Formula, Space group, Case, Theory, Remark, Result
orthorhombic Rh2AcGe, Cmcm, -, r2SCAN, -, E_f -0.89 eV per atom
rhombohedral SF8, R-3, (2-1-13) surface plane, r2SCAN+rVV10, -, surface energy per unit area 0.06 J m⁻²
triclinic WTl2O4, P-1, (001) surface plane, r2SCAN+rVV10, -, surface energy per unit area 0.26 J m⁻²
monoclinic V3TlO9, C2/c, -, HSE06, -, "calculated smallest direct band-gap energy Eg,dir 3.68 eV"
monoclinic Ti2ClF7, C2/c, -, r2SCAN, -, modulus of rigidity 4 GPa; Young's modulus of elasticity 9 GPa
cubic Ni2NbTa3, Fd-3m, -, r2SCAN, -, E_f -0.04 eV per atom
trigonal TeS2, P-3m1, -, rev-vdW-DF2, -, interlayer sliding barrier 2.64 meV Å⁻²; sliding barrier ΔE_slide (larger value if there are two inequivalent gaps) 2.64 meV Å⁻²
ferberite (FeWO4), P2/c, -, HSE06, -, "calculated smallest direct band-gap energy Eg,dir 2.06 eV"
rhombohedral Be2Ca2As2S, R-3m, neutral S vacancy defect, r2SCAN+rVV10, -, change in total cell magnetization due to one vacancy 0.00 Bohr magnetons
orthorhombic ReWTaC2N, Amm2, -, r2SCAN, -, net magnetic moment μ 0.00 μ_B/atom
π-SnSe, P213, (100) surface, r2SCAN+rVV10, perhaps lowered by a distortion, surface energy per unit area 0.40 J m⁻²
Ce3SbN, P63/mmc, -, r2SCAN, -, largest site-resolved magnetic moment 0.95 Bohr magnetons; μ_0M_s 0.00 T; magnitude of the spin polarization at the Fermi level 0.00 %; FM stabilisation energy against the most favourable competing order -9 meV per magnetic atom
orthorhombic Nb3KO8, Cmcm, -, r2SCAN, -, "calculated smallest direct band-gap energy Eg,dir 3.24 eV"
Ta7Rh24Pt9, P-6m2, -, r2SCAN, -, calculated density 15.62 g/cm³; decomposition energy ΔEd (compound minus competing phases) 54 meV per atom; atomization energy per atom 6.40 eV per atom; DOS at the Fermi level 0.90 per eV per atom
hexagonal Ni4CsAs2, P63/mmc, -, r2SCAN, -, net magnetic moment μ 0.00 μ_B/atom
cubic W2Th, Fd-3m, -, r2SCAN, -, bulk elastic modulus 170 GPa
trigonal W7Y4Li2O22, P3, -, r2SCAN, -, V/N 12.2 Å3/atom
orthorhombic BiMg2KTe, Pnnm, -, HSE06+D3, -, E_f -0.76 eV per atom
triclinic HoSbO4, P-1, (001) surface plane, band alignment in G0W0 (on r2SCAN's bands), 4f levels left out, G0W0 ionization potential 7.47 eV; G0W0 electron affinity of the most stable surface 2.49 eV
monoclinic WLi3Cs2As3Se, Pc, -, HSE06, -, calculated band gap 1.15 eV
SrIr2O6, P-31m, -, r2SCAN, without LO-TO splitting, highest phonon wavenumber at q = 0 (without LO–TO splitting) 671 cm^-1
tetragonal ZrSiBi, P4/nmm, -, r2SCAN+rVV10, -, V/N 21.4 Å3/atom
rhombohedral GaTe, R3m, (11-20) surface plane, r2SCAN, -, surface energy per unit area 0.56 J m⁻²
RhAuPb2, P-3m1, -, r2SCAN, -, bulk elastic modulus 85 GPa